Calculations on absorbed moisture (a single H2O, molecular or as two -OH groups) in amorphous indium-gallium-zinc oxide with a metal atom ratio of 10:1:1 (at a site beside a void where it rests at charge 0 as two hydroxyls, with O bonded to In at 2.24 Å, In at 2.24 Å, In at 2.25 Å, and O bonded to Zn at 1.95 Å, In at 2.15 Å) with HISS (remark: a learned potential made the glass; not checked against measurements, and a related check on crystals missed; one site in one model) yield a reaction energy for dissociation of the molecule into two hydroxyls of -0.46 eV.
With HSE06 (relaxed in HSE06), we obtain for an interstitial H2O (molecular or as 2 OH) in low-density amorphous InGaZnO4 (ρ = 5.24 g/cm³) (at a site beside a void where it rests at charge 0 as two hydroxyls, with O bonded to Zn at 2.10 Å, Zn at 2.25 Å, In at 2.26 Å, and O bonded to Ga at 1.93 Å, Zn at 1.95 Å) (remark: a learned potential made the glass; not checked against measurements, and a related check on crystals missed; one site in one model) a reaction energy for dissociation of the molecule into two hydroxyls of -0.03 eV.
With DFT-HSE06, we obtain for one added water molecule (whole or as two hydroxyls) in amorphous In-Ga oxide (In:Ga = 1:1) (at a site beside a void where it rests at charge 0 as two hydroxyls, with O bonded to In at 2.16 Å, In at 2.31 Å, In at 2.50 Å, and O bonded to Ga at 1.95 Å, In at 2.35 Å, In at 2.38 Å) (remark: a learned potential made the glass; not checked against measurements, and a related check on crystals missed; one site in one model) a reaction energy for dissociation of the molecule into two hydroxyls of -0.42 eV.
Calculations on absorbed moisture (a single H2O, molecular or as two -OH groups) in amorphous indium-gallium-zinc oxide with a metal atom ratio of 1:3:2 (at a site beside a void where it rests at charge 0 as two hydroxyls, with O bonded to Zn at 2.03 Å, Zn at 2.07 Å, In at 2.17 Å, and O bonded to Zn at 1.98 Å, Ga at 2.03 Å) with DFT-r2SCAN (remark: a learned potential made the glass; not checked against measurements, and a related check on crystals missed; one site in one model; includes a lasting rearrangement of the glass) yield a reaction energy for dissociation of the molecule into two hydroxyls of -0.39 eV.
Calculations on one added water molecule (whole or as two hydroxyls) in amorphous In-Ga-Zn oxide (In:Ga:Zn = 2:1:3) (mean over sites beside voids) with DD-PBE0 (remark: a learned potential made the glass; not checked against measurements, and a related check on crystals missed) yield a reaction energy for dissociation of the molecule into two hydroxyls of -0.86 eV.
With DD-PBE0, we obtain for one added water molecule (whole or as two hydroxyls) in amorphous In-Ga-Zn oxide (In:Ga:Zn = 3:1:1) (at a site beside a void where it rests at charge 0 as two hydroxyls, with O bonded to In at 2.18 Å, In at 2.25 Å, In at 2.27 Å, and O bonded to In at 2.20 Å, In at 2.21 Å) (remark: a learned potential made the glass; not checked against measurements, and a related check on crystals missed; one site in one model) a reaction energy for dissociation of the molecule into two hydroxyls of -0.34 eV.
With HISS, we obtain for absorbed moisture (a single H2O, molecular or as two -OH groups) in amorphous indium-gallium-zinc oxide with a metal atom ratio of 3:1:2 (at a site beside a void where it rests at charge 0 as two hydroxyls, with O bonded to Zn at 2.06 Å, In at 2.14 Å, and O bonded to Ga at 1.96 Å, In at 2.34 Å) (remark: a learned potential made the glass; not checked against measurements, and a related check on crystals missed; one site in one model) a reaction energy for dissociation of the molecule into two hydroxyls of -0.29 eV.
Calculations on absorbed moisture (a single H2O, molecular or as two -OH groups) in amorphous indium-gallium-zinc oxide with a metal atom ratio of 4:1:1 (at a site beside a void where it rests at charge 0 as two hydroxyls, with O bonded to In at 2.06 Å, In at 2.18 Å, and O bonded to Zn at 1.98 Å, In at 2.10 Å) with DFT-HSE06 (remark: a learned potential made the glass; not checked against measurements, and a related check on crystals missed; one site in one model; includes a lasting rearrangement of the glass) yield a reaction energy for dissociation of the molecule into two hydroxyls of -1.24 eV.
With DFT-r2SCAN, we obtain for one added water molecule (whole or as two hydroxyls) in amorphous Ga-Zn oxide (Ga:Zn = 1:5) (at a site beside a void where it rests at charge 0 as two hydroxyls, with O bonded to Ga at 1.89 Å, Zn at 1.98 Å, and O bonded to Zn at 1.95 Å, Zn at 2.02 Å, Zn at 2.11 Å) (remark: a learned potential made the glass; not checked against measurements, and a related check on crystals missed; one site in one model) a reaction energy for dissociation of the molecule into two hydroxyls of -1.34 eV.
Calculations on one added water molecule (whole or as two hydroxyls) in amorphous In-Zn oxide (In:Zn = 5:1) (at a site beside a void where it rests at charge 0 as two hydroxyls, with O bonded to In at 2.23 Å, In at 2.32 Å, In at 2.50 Å, and O bonded to In at 2.14 Å, In at 2.31 Å, In at 2.41 Å) with HISS (remark: a learned potential made the glass; not checked against measurements, and a related check on crystals missed; one site in one model) yield a reaction energy for dissociation of the molecule into two hydroxyls of -0.56 eV.
Calculations on one added water molecule (whole or as two hydroxyls) in amorphous In-Ga-Zn oxide (In:Ga:Zn = 2:1:2) (at a site beside a void where it rests at charge 0 as two hydroxyls, with O bonded to In at 2.10 Å, In at 2.12 Å, and O bonded to Zn at 2.06 Å, Zn at 2.16 Å, In at 2.32 Å) with DD-PBE0 (remark: a learned potential made the glass; not checked against measurements, and a related check on crystals missed; one site in one model; includes a lasting rearrangement of the glass) yield a reaction energy for dissociation of the molecule into two hydroxyls of -0.74 eV.
Calculations on one added water molecule (whole or as two hydroxyls) in amorphous In-Zn oxide (In:Zn = 1:5) (at a site beside a void where it rests at charge 0 as two hydroxyls, with O bonded to Zn at 2.05 Å, Zn at 2.06 Å, Zn at 2.21 Å, and O bonded to Zn at 1.95 Å, Zn at 2.01 Å, Zn at 2.05 Å) with DFT-r2SCAN (remark: a learned potential made the glass; not checked against measurements, and a related check on crystals missed; one site in one model; includes a lasting rearrangement of the glass) yield a reaction energy for dissociation of the molecule into two hydroxyls of -0.75 eV.
Calculations on absorbed moisture (a single H2O, molecular or as two -OH groups) in amorphous indium-gallium-zinc oxide with a metal atom ratio of 2:1:1 (at a site beside a void where it rests at charge 0 as two hydroxyls, with O bonded to In at 2.14 Å, In at 2.14 Å, and O bonded to Zn at 2.06 Å, In at 2.12 Å) with DFT-r2SCAN (remark: a learned potential made the glass; not checked against measurements, and a related check on crystals missed; one site in one model) yield a reaction energy for dissociation of the molecule into two hydroxyls of -0.53 eV.
Calculations on absorbed moisture (a single H2O, molecular or as two -OH groups) in amorphous indium-gallium-zinc oxide with a metal atom ratio of 5:1:6 (at a site beside a void where it rests at charge 0 as two hydroxyls, with O bonded to Zn at 2.06 Å, In at 2.23 Å, In at 2.42 Å, and O bonded to Zn at 1.93 Å, Zn at 1.98 Å, Zn at 2.13 Å) with HSE06 (relaxed in HSE06) (remark: a learned potential made the glass; not checked against measurements, and a related check on crystals missed; one site in one model) yield a reaction energy for dissociation of the molecule into two hydroxyls of -1.10 eV.
With HISS, we obtain for absorbed moisture (a single H2O, molecular or as two -OH groups) in amorphous indium-gallium-zinc oxide with a metal atom ratio of 1:2:1 (at a site beside a void where it rests at charge 0 as two hydroxyls, with O bonded to In at 2.12 Å, In at 2.13 Å, and O bonded to Ga at 1.92 Å, Ga at 1.99 Å) (remark: a learned potential made the glass; not checked against measurements, and a related check on crystals missed; one site in one model; includes a lasting rearrangement of the glass) a reaction energy for dissociation of the molecule into two hydroxyls of -0.67 eV.
Calculations on one added water molecule (whole or as two hydroxyls) in amorphous Ga-Zn oxide (Ga:Zn = 1:1) (at a site beside a void where it rests at charge 0 as two hydroxyls, with O bonded to Zn at 1.93 Å, Zn at 2.00 Å, Zn at 2.10 Å, and O bonded to Zn at 1.90 Å) with DFT-r2SCAN (remark: a learned potential made the glass; not checked against measurements, and a related check on crystals missed; one site in one model) yield a reaction energy for dissociation of the molecule into two hydroxyls of -0.02 eV.
With DFT-HSE06, we obtain for absorbed moisture (a single H2O, molecular or as two -OH groups) in amorphous indium-gallium-zinc oxide with a metal atom ratio of 2:3:1 (at a site beside a void where it rests at charge 0 as two hydroxyls, with O bonded to Zn at 2.03 Å, In at 2.17 Å, In at 2.49 Å, and O bonded to Zn at 2.00 Å, In at 2.18 Å, In at 2.29 Å) (remark: a learned potential made the glass; not checked against measurements, and a related check on crystals missed; one site in one model) a reaction energy for dissociation of the molecule into two hydroxyls of -0.73 eV.
With DFT-HSE06, we obtain for amorphous In2O3 after uptake of one water molecule (molecular, or dissociative to give two OH) (at a site beside a void where it rests at charge 0 as two hydroxyls, with O bonded to In at 2.15 Å, In at 2.17 Å, In at 2.19 Å, and O bonded to In at 2.14 Å, In at 2.17 Å) (remark: a learned potential made the glass; not checked against measurements, and a related check on crystals missed; one site in one model) a reaction energy for dissociation of the molecule into two hydroxyls of -0.95 eV.
With DFT-HSE06, we obtain for one added water molecule (whole or as two hydroxyls) in amorphous Ga-Zn oxide (Ga:Zn = 5:1) (at a site beside a void where it rests at charge 0 as two hydroxyls, with O bonded to Ga at 1.93 Å, Ga at 2.10 Å, and O bonded to Ga at 1.90 Å, Ga at 1.97 Å) (remark: a learned potential made the glass; not checked against measurements, and a related check on crystals missed; one site in one model) a reaction energy for dissociation of the molecule into two hydroxyls of -0.03 eV.
Calculations on one added water molecule (whole or as two hydroxyls) in amorphous Ga-Zn oxide (Ga:Zn = 2:1) (at a site beside a void where it rests at charge 0 as two hydroxyls, with O bonded to Ga at 1.88 Å, Ga at 1.95 Å, and O bonded to Ga at 1.83 Å) with DFT-HSE06 (remark: a learned potential made the glass; not checked against measurements, and a related check on crystals missed; one site in one model; includes a lasting rearrangement of the glass) yield a reaction energy for dissociation of the molecule into two hydroxyls of -0.41 eV.
With HSE06 (relaxed in HSE06), we obtain for one added water molecule (whole or as two hydroxyls) in amorphous In-Ga oxide (In:Ga = 1:5) (at a site beside a void where it rests at charge 0 as two hydroxyls, with O bonded to Ga at 1.89 Å, In at 2.20 Å, Ga at 2.26 Å, and O bonded to Ga at 1.93 Å, Ga at 1.94 Å) (remark: a learned potential made the glass; not checked against measurements, and a related check on crystals missed; one site in one model) a reaction energy for dissociation of the molecule into two hydroxyls of -0.66 eV.
Calculations on absorbed moisture (a single H2O, molecular or as two -OH groups) in amorphous indium-gallium-zinc oxide with a metal atom ratio of 4:2:3 (at a site beside a void where it rests at charge 0 as two hydroxyls, with O bonded to Zn at 2.12 Å, In at 2.18 Å, In at 2.21 Å, and O bonded to In at 2.19 Å, In at 2.25 Å, In at 2.43 Å) with HISS (remark: a learned potential made the glass; not checked against measurements, and a related check on crystals missed; one site in one model) yield a reaction energy for dissociation of the molecule into two hydroxyls of -0.70 eV.
Calculations on one added water molecule (whole or as two hydroxyls) in amorphous In-Ga oxide (In:Ga = 2:1) (at a site beside a void where it rests at charge 0 as two hydroxyls, with O bonded to Ga at 2.00 Å, In at 2.18 Å, In at 2.24 Å, and O bonded to In at 2.27 Å, In at 2.27 Å, In at 2.39 Å) with DFT-r2SCAN (remark: a learned potential made the glass; not checked against measurements, and a related check on crystals missed; one site in one model) yield a reaction energy for dissociation of the molecule into two hydroxyls of -0.87 eV.
Calculations on one added water molecule (whole or as two hydroxyls) in amorphous In-Ga oxide (In:Ga = 3:1) (at a site beside a void where it rests at charge 0 as two hydroxyls, with O bonded to Ga at 1.97 Å, In at 2.23 Å, In at 2.63 Å, and O bonded to Ga at 1.91 Å, In at 2.28 Å) with DD-PBE0 (remark: a learned potential made the glass; not checked against measurements, and a related check on crystals missed; one site in one model) yield a reaction energy for dissociation of the molecule into two hydroxyls of -0.87 eV.
With HSE06 (relaxed in HSE06), we obtain for amorphous Ga2O3 after uptake of one water molecule (molecular, or dissociative to give two OH) (at a site beside a void where it rests at charge 0 as two hydroxyls, with O bonded to Ga at 1.92 Å, Ga at 1.94 Å, and O bonded to Ga at 1.88 Å, Ga at 1.95 Å) (remark: a learned potential made the glass; not checked against measurements, and a related check on crystals missed; one site in one model) a reaction energy for dissociation of the molecule into two hydroxyls of -0.64 eV.
With DD-PBE0, we obtain for one added water molecule (whole or as two hydroxyls) in amorphous In-Zn oxide (In:Zn = 1:2) (at a site beside a void where it rests at charge 0 as two hydroxyls, with O bonded to Zn at 1.95 Å, In at 2.19 Å, Zn at 2.29 Å, and O bonded to Zn at 1.96 Å, Zn at 1.98 Å, Zn at 2.46 Å) (remark: a learned potential made the glass; not checked against measurements, and a related check on crystals missed; one site in one model) a reaction energy for dissociation of the molecule into two hydroxyls of -1.12 eV.
With DFT-HSE06, we obtain for one added water molecule (whole or as two hydroxyls) in amorphous In-Zn oxide (In:Zn = 1:1) (at a site beside a void where it rests at charge 0 as two hydroxyls, with O bonded to Zn at 1.95 Å, Zn at 2.12 Å, In at 2.15 Å, and O bonded to Zn at 2.01 Å, Zn at 2.14 Å, Zn at 2.23 Å) (remark: a learned potential made the glass; not checked against measurements, and a related check on crystals missed; one site in one model; includes a lasting rearrangement of the glass) a reaction energy for dissociation of the molecule into two hydroxyls of -0.18 eV.